Computed values

1. Ta4TiCrFe2 (P4/mmm): r2SCAN (remark: doubtful) magnetic moment per atom 0.09 μB per atom
2. α-Fe: PBEsol magnetic moment per atom 2.09 μB per atom [measured: saturation moment per atom = 2.22 μB (bulk)]
3. Co5Pd (P-3m1): BLYP magnetic moment per atom 1.46 μB per atom
4. InCoF6 (R-3): PBEsol magnetic moment per atom 0.50 μB per atom
5. AgH6MnNa (F-43m): PBEsol magnetic moment per atom 0.33 μB per atom
6. CoPt5Zn4 (P4/mmm), +1% equibiaxial strain in (001): HSE06 magnetic moment per atom 0.28 μB per atom
7. Na3Mn2BiO6 (C2), +1.5% biaxial strain in the (001) plane: mBJ magnetic moment per atom 0.00 μB per atom
8. Au2V (Immm), fixed TaAu2 cell: PBEsol magnetic moment per atom 0.11 μB per atom